Computed values

compound; symmetry; functional; lowest optical phonon at the zone centre (negative if imaginary) [cm⁻¹]
VTiO₄; Pmc2₁; PBEsol; 63.14